amorphous phase of In-Ga-Zn-O with 1:2:1 cation stoichiometry, O atom (neighbours Ga at 1.92 Å (which has 4 O), Zn at 1.99 Å (4 O), Ga at 2.06 Å (3 O), In at 2.39 Å (6 O); 3.6 Å from the defect) at an O vacancy (charge 0; the missing O was bonded to 3 Ga; nearest metals Ga at 1.6 Å, Ga at 1.8 Å, Ga at 2.4 Å, Zn at 2.7 Å and Ga at 3.5 Å) by r²SCAN (remark: such values missed their lab check; a learned potential made the glass) → ¹⁷O quadrupole coupling constant (C_Q) -2.66 MHz, electric-field-gradient (EFG) asymmetry η 0.14
amorphous InGaZnO4 (a-InGaZnO4), O atom (bonded to 2 In, 1 Ga and 1 Zn; 3.75 Å from the defect) at an O vacancy (charge +2; the missing O was bonded to 1 In, 1 Ga and 1 Zn; nearest metals In at 2.1 Å, Ga at 2.3 Å, Zn at 2.4 Å, In at 3.0 Å and In at 3.4 Å) by r²SCAN (remark: such values missed their lab check; a learned potential made the glass) → ¹⁷O quadrupole coupling constant (C_Q) -1.92 MHz, electric-field-gradient (EFG) asymmetry η 0.38
amorphous In-Ga-Zn oxide (In:Ga:Zn = 1:3:2), O atom (bonded to 1 In and 2 Ga; to 1 In, 2 Ga and 1 Zn without the defect; 1.55 Å from the defect) at an O vacancy (charge +2; the missing O was bonded to 2 In and 1 Ga; nearest metals Ga at 2.0 Å, Ga at 2.4 Å, In at 2.4 Å, In at 3.0 Å and Ga at 3.0 Å) by HSE06 on r2SCAN geometries (remark: such values missed their lab check; a learned potential made the glass; includes a lasting rearrangement of the glass) → ¹⁷O quadrupole coupling constant (C_Q) 3.92 MHz
amorphous phase of In-Ga-Zn-O with 10:1:1 cation stoichiometry, O atom (bonded to 4 In at 2.18 to 2.26 Å), undefected host, quenched structure no. 2 by HSE06 on r2SCAN geometries (remark: such values missed their lab check; a learned potential made the glass) → ¹⁷O quadrupole coupling constant (C_Q) 3.22 MHz
amorphous In-Ga-Zn oxide (In:Ga:Zn = 5:1:6), O atom (neighbours Zn at 1.95 Å (which has 4 O), Zn at 2.03 Å (4 O), Zn at 2.10 Å (4 O), In at 2.12 Å (4 O); 2.12 Å from the defect) at an O vacancy (charge +2; the missing O was bonded to 2 In and 2 Zn; nearest metals Zn at 2.0 Å, Zn at 2.4 Å, In at 2.4 Å, In at 2.7 Å and Zn at 3.0 Å) by LAK on r2SCAN geometries (remark: such values missed their lab check; a learned potential made the glass) → ¹⁷O quadrupole coupling constant (C_Q) -1.31 MHz, electric-field-gradient (EFG) asymmetry η 0.09
amorphous In-Ga-Zn oxide (In:Ga:Zn = 4:2:3), O atom (bonded to 2 In and 1 Zn at 1.89 to 2.05 Å) (the higher in coupling of 2 such), defect-free, quenched sample 3 by r²SCAN (remark: such values missed their lab check; a learned potential made the glass) → ¹⁷O quadrupole coupling constant (C_Q) 5.65 MHz, electric-field-gradient (EFG) asymmetry η 0.79
amorphous phase of In-Ga-Zn-O with 3:2:1 cation stoichiometry, O atom (bonded to 1 In, 1 Ga and 1 Zn; 2.81 Å from the defect) at an O vacancy holding one H (charge +1; as H on metal; the missing O was bonded to 2 In, 1 Ga and 1 Zn; nearest metals Ga at 1.9 Å, Zn at 2.5 Å, In at 2.7 Å, In at 3.1 Å and In at 3.6 Å) by r²SCAN (remark: such values missed their lab check; a learned potential made the glass) → ¹⁷O quadrupole coupling constant (C_Q) 5.72 MHz, electric-field-gradient (EFG) asymmetry η 0.44
a-Ga-Zn-O (cation ratio Ga:Zn = 2:1), O atom (of a hydroxyl; neighbours Ga at 1.91 Å (which has 4 O), Ga at 2.02 Å (4 O); H at 0.975 Å; 0.97 Å from the defect) at an O vacancy holding two H (charge +2; as one H on metal and a hydroxyl; the missing O was bonded to 3 Ga; nearest metals Ga at 1.6 Å, Ga at 2.0 Å, Ga at 2.7 Å, Ga at 3.4 Å and Ga at 3.4 Å) by HSE06 on r2SCAN geometries (remark: such values missed their lab check; a learned potential made the glass; includes a lasting rearrangement of the glass) → ¹⁷O quadrupole coupling constant (C_Q) -6.28 MHz, electric-field-gradient (EFG) asymmetry η 0.61
amorphous In-Ga-Zn oxide (In:Ga:Zn = 1:1:2), O atom (bonded to 1 In, 1 Ga and 1 Zn; to 2 In, 1 Ga and 1 Zn without the defect; 2.63 Å from the defect) at an O vacancy holding one H (charge -1; as H on metal; the missing O was bonded to 1 In, 1 Ga and 2 Zn; nearest metals In at 1.7 Å, In at 2.1 Å, Zn at 2.2 Å, Ga at 2.7 Å and Zn at 3.2 Å) by LAK on r2SCAN geometries (remark: such values missed their lab check; a learned potential made the glass; metals trap two of the electrons, and in HSE06 such forms are almost never as stable as charge +1; includes a lasting rearrangement of the glass; the sign means little, as η is near 1) → ¹⁷O quadrupole coupling constant (C_Q) 3.08 MHz
amorphous In-Ga-Zn oxide (In:Ga:Zn = 5:1:3), O atom (bonded to 2 In and 2 Zn; 3.08 Å from the defect) at interstitial H (charge -1; as H on metal; nearest metals In at 1.8 Å, In at 2.1 Å, Zn at 2.3 Å, In at 3.2 Å and In at 3.3 Å) by HSE06 on r2SCAN geometries (remark: such values missed their lab check; a learned potential made the glass; usually not the lowest form at this charge; includes a lasting rearrangement of the glass) → ¹⁷O quadrupole coupling constant (C_Q) 1.39 MHz
a-In-Zn-O (cation ratio In:Zn = 1:1), O atom (neighbours Zn at 1.96 Å (which has 4 O), In at 2.12 Å (5 O), In at 2.13 Å (5 O), In at 2.23 Å (5 O); 3.53 Å from the defect) at an O vacancy (charge +2; the missing O was bonded to 4 In; nearest metals In at 1.8 Å, In at 2.3 Å, In at 2.7 Å, In at 2.7 Å and In at 3.4 Å) by r²SCAN (remark: such values missed their lab check; a learned potential made the glass; the structure isn't a minimum in HSE06; includes a lasting rearrangement of the glass) → ¹⁷O quadrupole coupling constant (C_Q) -1.87 MHz, electric-field-gradient (EFG) asymmetry η 0.53
amorphous phase of In-Ga-Zn-O with 1:3:6 cation stoichiometry, O atom (bonded to 1 Ga and 3 Zn; 3.31 Å from the defect) at interstitial H (charge +1; as a hydroxyl; nearest metals Zn at 2.5 Å, Zn at 2.5 Å, Zn at 2.5 Å, In at 2.6 Å and Zn at 3.1 Å) by HSE06 on r2SCAN geometries (remark: such values missed their lab check; a learned potential made the glass) → ¹⁷O quadrupole coupling constant (C_Q) 3.37 MHz
amorphous Ga-Zn oxide (Ga:Zn = 1:5), O atom (bonded to 1 Ga and 3 Zn at 1.92 to 2.15 Å), defect-free, quenched sample 1 by LAK on r2SCAN geometries (remark: such values missed their lab check; a learned potential made the glass) → ¹⁷O quadrupole coupling constant (C_Q) -2.19 MHz
amorphous phase of In-Ga-Zn-O with 2:1:1 cation stoichiometry, O atom (bonded to 2 In and 1 Zn; 3.46 Å from the defect) at interstitial H (charge -1; as a hydroxyl; nearest metals Zn at 2.5 Å, Ga at 2.8 Å, In at 2.8 Å, In at 3.0 Å and In at 3.0 Å) by LAK on r2SCAN geometries (remark: such values missed their lab check; a learned potential made the glass; it may ionize in a larger cell; metals trap two of the electrons, and in HSE06 such forms are almost never as stable as charge +1; the sign means little, as η is near 1) → ¹⁷O quadrupole coupling constant (C_Q) -4.38 MHz
a-In-Zn-O (cation ratio In:Zn = 1:2), O atom (bonded to 3 Zn; 2.81 Å from the defect) at an O vacancy holding two H (charge 0; as two H on metals; the missing O was bonded to 4 In; nearest metals In at 2.3 Å, In at 2.6 Å, In at 2.6 Å, In at 2.8 Å and Zn at 3.0 Å) by LAK on r2SCAN geometries (remark: such values missed their lab check; a learned potential made the glass) → ¹⁷O quadrupole coupling constant (C_Q) 3.42 MHz
a-Ga-Zn-O (cation ratio Ga:Zn = 1:1), O atom (bonded to 2 Ga and 2 Zn; to 2 Ga and 1 Zn without the defect; 2.96 Å from the defect) at an O vacancy (charge 0; the missing O was bonded to 2 Ga and 1 Zn; nearest metals Ga at 1.4 Å, Zn at 1.8 Å, Ga at 2.1 Å, Ga at 3.3 Å and Zn at 3.3 Å) by r²SCAN (remark: such values missed their lab check; a learned potential made the glass) → ¹⁷O quadrupole coupling constant (C_Q) -3.59 MHz, electric-field-gradient (EFG) asymmetry η 0.66
amorphous In2O3 (a-In2O3), O atom (neighbours In at 2.07 Å (which has 5 O), In at 2.23 Å (5 O), In at 2.23 Å (5 O), In at 2.45 Å (6 O); 2.59 Å from the defect) at interstitial H (charge -1; as H on metal; nearest metals In at 1.8 Å, In at 1.9 Å, In at 2.8 Å, In at 2.9 Å and In at 3.5 Å) by HSE06 on r2SCAN geometries (remark: such values missed their lab check; a learned potential made the glass; usually not the lowest form at this charge) → ¹⁷O quadrupole coupling constant (C_Q) 2.09 MHz, electric-field-gradient (EFG) asymmetry η 0.85
amorphous phase of In-Ga-Zn-O with 1:1:4 cation stoichiometry, O atom (bonded to 1 Ga and 3 Zn; 2.85 Å from the defect) at interstitial H (charge -1; as H on metal; nearest metals Ga at 1.6 Å, Zn at 2.6 Å, Zn at 2.9 Å, Zn at 3.0 Å and Zn at 3.0 Å) by LAK on r2SCAN geometries (remark: such values missed their lab check; a learned potential made the glass; usually not the lowest form at this charge) → ¹⁷O quadrupole coupling constant (C_Q) 3.26 MHz
amorphous phase of In-Ga-Zn-O with 3:1:2 cation stoichiometry, O atom (bonded to 3 In at 2.03 to 2.14 Å), undefected host, quenched structure no. 6 by r2SCAN with semicore states (remark: such values missed their lab check; a learned potential made the glass) → ¹⁷O quadrupole coupling constant (C_Q) 5.06 MHz
a-In-Ga-O (cation ratio In:Ga = 1:2), O atom (bonded to 2 In and 1 Ga; 3.83 Å from the defect) at interstitial H (charge -1; as H on metal; nearest metals Ga at 1.8 Å, In at 1.9 Å, In at 2.7 Å, Ga at 2.9 Å and Ga at 3.4 Å) by r²SCAN (remark: such values missed their lab check; a learned potential made the glass; usually not the lowest form at this charge) → ¹⁷O quadrupole coupling constant (C_Q) 5.86 MHz, electric-field-gradient (EFG) asymmetry η 0.32
amorphous phase of In-Ga-Zn-O with 3:1:1 cation stoichiometry, O atom (bonded to 2 In and 2 Zn; 2.27 Å from the defect) at interstitial H (charge +1; as a hydroxyl; nearest metals In at 2.4 Å, In at 2.5 Å, In at 2.6 Å, Ga at 3.1 Å and In at 3.1 Å) by LAK on r2SCAN geometries (remark: such values missed their lab check; a learned potential made the glass) → ¹⁷O quadrupole coupling constant (C_Q) -3.03 MHz
amorphous In-Ga oxide (In:Ga = 2:1), O atom (bonded to 3 In and 1 Ga at 2.07 to 2.27 Å), defect-free, quenched sample 2 by HSE06 on r2SCAN geometries (remark: such values missed their lab check; a learned potential made the glass) → ¹⁷O quadrupole coupling constant (C_Q) -3.61 MHz
amorphous phase of In-Ga-Zn-O with 4:1:1 cation stoichiometry, O atom (bonded to 3 In and 1 Ga; 3.12 Å from the defect) at an O vacancy holding two H (charge +2; as one H on metal and a hydroxyl; the missing O was bonded to 3 In and 1 Ga; nearest metals In at 2.2 Å, In at 2.2 Å, In at 2.3 Å, Ga at 2.4 Å and In at 3.1 Å) by r²SCAN (remark: such values missed their lab check; a learned potential made the glass) → ¹⁷O quadrupole coupling constant (C_Q) -1.81 MHz, electric-field-gradient (EFG) asymmetry η 0.61
a-Ga-Zn-O (cation ratio Ga:Zn = 1:2), O atom (bonded to 1 Ga and 2 Zn; 3.10 Å from the defect) at an O vacancy holding one H (charge +1; as H on metal; the missing O was bonded to 2 Ga and 1 Zn; nearest metals Ga at 1.8 Å, Zn at 1.9 Å, Zn at 2.5 Å, Ga at 3.2 Å and Zn at 3.6 Å) by LAK on r2SCAN geometries (remark: such values missed their lab check; a learned potential made the glass; includes a lasting rearrangement of the glass) → ¹⁷O quadrupole coupling constant (C_Q) 5.30 MHz